1. wurtzite-derived MgGeN<sub>2</sub>, substitutional silicon on the germanium site (Si<sub>Ge</sub>), substituted fraction x = 1/8: DFT-LDA (remark: doubtful: it includes the strain energy of another functional's geometry) substitutional energy -2.39 eV
2. HfZrNb2Si2 (I4mm), Al substituting for Si (next to 4 Hf, 4 Nb and 1 Zr), 1 in 10: r2SCAN+SOC substitutional energy 1.41 eV
3. TaIr2Cu (P4/mmm), Mo substituting for Ta, 1 in 8: HSE06 hybrid DFT substitutional energy 2.54 eV
4. Rh<sub>3</sub>YB<sub>2</sub> (P6/mmm, No. 191), substitutional sulfur on the boron site (S<sub>B</sub>), substituted fraction x = 1/12: vdW-DF (remark: doubtful: it includes the strain energy of another functional's geometry) substitutional energy 0.11 eV
5. ordered ZnSnAs<sub>0.5</sub>Sb<sub>1.5</sub> (C2, No. 5), substitutional bismuth on the antimony site (Bi<sub>Sb</sub>) (site 1 of 2), substituted fraction x = 1/12: r2SCAN meta-GGA substitutional energy 0.33 eV
6. NiAs-type TiSe (P6<sub>3</sub>/mmc, No. 194), substitutional iodine on the selenium site (I<sub>Se</sub>), substituted fraction x = 1/18: HSE06 hybrid DFT substitutional energy 2.57 eV
7. PdPtNi2Ge2 (P4mm), Cu substituting for Pd, 1 in 4: TM (remark: doubtful: it includes the strain energy of another functional's geometry) substitutional energy 1.37 eV
8. Al<sub>11</sub>Hf<sub>5</sub> (P4mm, No. 99), substitutional tin on the aluminum site (Sn<sub>Al</sub>) (site 2 of 7), substituted fraction x = 1/22: OFR2 (remark: doubtful: it includes the strain energy of another functional's geometry) substitutional energy 0.88 eV
9. Sr2ScIr4Ge3 (P-4m2), Sb substituting for Ge (4-fold site), 1 in 12: DFT (PBEsol) substitutional energy -0.27 eV
10. bcc Ta, substitutional yttrium atom (Y<sub>Ta</sub>), substituted fraction x = 1/32: r2SCAN+rVV10 substitutional energy 2.05 eV
11. La<sub>4</sub>Si<sub>2</sub>Sb (I-42d, No. 122), substitutional gallium on the silicon site (Ga<sub>Si</sub>), substituted fraction x = 1/8: SevenNet-0 (machine-learned potential) substitutional energy 0.46 eV
12. MgHf2Pd9 (P4/mmm), Li substituting for Pd (site 2 of 4), 1 in 18: r2SCAN meta-GGA substitutional energy 0.54 eV
13. GaSr<sub>4</sub>Si<sub>3</sub> (Pmm2, No. 25), substitutional germanium on the silicon site (Ge<sub>Si</sub>) (site 1 of 3), substituted fraction x = 1/12: PET-OMat-S (machine-learned potential) substitutional energy -0.31 eV
14. Au<sub>2</sub>Ca<sub>2</sub>Ba (Cmc2<sub>1</sub>, No. 36), substitutional strontium on the barium site (Sr<sub>Ba</sub>), substituted fraction x = 1/6: BLYP (remark: doubtful: it includes the strain energy of another functional's geometry) substitutional energy 0.00 eV
15. Cu<sub>3</sub>AsS<sub>4</sub> (I-42m, No. 121), substitutional germanium on the arsenic site (Ge<sub>As</sub>), substituted fraction x = 1/4: PET-MAD-S 1.6 (machine-learned potential) substitutional energy -1.21 eV
16. B2 InRh, substitutional tin on the rhodium site (Sn<sub>Rh</sub>), substituted fraction x = 1/16: PET-MAD-S 1.6 (machine-learned potential) substitutional energy 2.58 eV
17. δ-Al<sub>3</sub>Pd<sub>2</sub> (P-3m1, No. 164), substitutional cobalt on the palladium site (Co<sub>Pd</sub>), substituted fraction x = 1/18: r2SCAN meta-GGA substitutional energy 1.00 eV
18. CuInSiO4 (Imma), Bi substituting for Si, 1 in 6: optB86b-vdW (remark: doubtful: it includes the strain energy of another functional's geometry) substitutional energy 3.96 eV
19. Pd<sub>3</sub>IrAs<sub>8</sub> (R-3, No. 148), substitutional antimony on the arsenic site (Sb<sub>As</sub>) (next to 1 As and 3 Pd), substituted fraction x = 1/16: PET-OMat-S (machine-learned potential) substitutional energy 0.20 eV
20. L12 Ni<sub>3</sub>Si, substitutional platinum on the silicon site (Pt<sub>Si</sub>), substituted fraction x = 1/8: PET-OMat-S (machine-learned potential) substitutional energy 2.10 eV
21. AgCsTeS<sub>3</sub> (P2<sub>1</sub>/c, No. 14), substitutional phosphorus on the sulfur site (P<sub>S</sub>) (site 3 of 3), substituted fraction x = 1/12: PBEsol+D3(BJ) (remark: doubtful: it includes the strain energy of another functional's geometry) substitutional energy 2.11 eV
22. ordered Hf<sub>0.5</sub>Zr<sub>0.5</sub>N (P-6m2, No. 187), substitutional tungsten on the zirconium site (W<sub>Zr</sub>), substituted fraction x = 1/9: HSE06 hybrid DFT substitutional energy 3.69 eV
23. A15 BiNb<sub>3</sub>, substitutional tin on the bismuth site (Sn<sub>Bi</sub>), substituted fraction x = 1/8: DFT (PBEsol) substitutional energy -0.81 eV
24. Cr<sub>23</sub>C<sub>6</sub> (Fm-3m, No. 225), substitutional lutetium on the chromium site (Lu<sub>Cr</sub>) (3-fold site), substituted fraction x = 1/23: optB88-vdW (remark: doubtful: it includes the strain energy of another functional's geometry) substitutional energy 2.07 eV